First-principles data

When CaAu₄InGa₂ in R3̄m, No. 166 is calculated with r2SCAN meta-GGA, the interband ε2 (3 eV) is 7.7 and the interband ε2 (5 eV) is 4.0.